DFT results

FeGe2 (P42/mnm, No. 136) was studied in DFT-HSE06, where its theoretical smallest direct gap equals 1.331 eV and its hole effective mass (harmonic mean over directions) equals 0.202 m_0.

InBi2 (P6/mmm, No. 191) (+1.6% uniaxial strain along [1-100]) was studied in PET-OMAD-S (machine-learned potential), where its volume equals 29.9 Å3/atom.